First-principles data

## PdPt₃Ag (space group C2/c, #15)
r2SCAN+rVV10 results
DOS near EF (about ±0.2 eV): 1.359 states/eV per atom

## Sb2B3P4As (space group R3m)
vdW-DF-C09 results
DOS near EF (about ±0.2 eV): 0.278 states/eV per atom

## Ti₆BSb₂ (space group P-62m, #189)
DFT (r2SCAN) results
DOS near EF (about ±0.2 eV): 0.415 states/eV per atom

## GaSb₃Se₄Te₂ (space group R3m, #160)
DFT (r2SCAN) results
DOS near EF (about ±0.2 eV): 0.052 states/eV per atom

## Fe5Ni (space group P4/mmm)
hybrid DFT (HSE06) results
remark: not the ground state
DOS near EF (about ±0.2 eV): 0.392 states/eV per atom
DOS spin polarization near EF: -40.41 %
largest atomic spin magnetic moment: 3.229 μ_B

## CaCu5-type SrPt₅, -2.4% isotropic strain within the (10-10) plane
WC results
DOS near EF (about ±0.2 eV): 0.583 states/eV per atom
energy relative to the unstrained structure: 22.62 meV/atom
mean biaxial stress (tension positive): -8.377 GPa

## SrSn₅ (space group P6/mmm, #191)
DFT (r2SCAN) results
DOS near EF (about ±0.2 eV): 0.459 states/eV per atom
orientationally averaged unscreened plasma frequency: 6.826 eV
intraband plasma frequency ωp (E ∥ ab): 7.698 eV
Drude plasma frequency for light polarized along c: 4.611 eV
direction-averaged ρλ: 12.28 10⁻¹⁶ Ω m²
basal-plane ρλ: 9.966 10⁻¹⁶ Ω m²

## VTaCSe₂ (space group P3m1, #156)
vdW-DF-C09 results
DOS near EF (about ±0.2 eV): 0.224 states/eV per atom

## RhPd (space group P4/mmm, #123)
hybrid DFT (HSE06) results
DOS near EF (about ±0.2 eV): 0.970 states/eV per atom
average Fermi velocity: 5.034 10⁵ m/s

## CaLaIr2 (space group Fm-3m)
r2SCAN+rVV10 results
DOS near EF (about ±0.2 eV): 0.507 states/eV per atom
average Fermi velocity: 7.146 10⁵ m/s

## Nb5Ru (space group P4/mmm), -0.8% uniaxial strain along [100]
DFT (PBEsol) results
DOS near EF (about ±0.2 eV): 0.770 states/eV per atom
energy relative to the unstrained structure: 0.676 meV/atom
uniaxial stress σ (positive in tension): -1.547 GPa

## La₄Sc (space group I4/m, #87)
optPBE-vdW results
DOS near EF (about ±0.2 eV): 1.728 states/eV per atom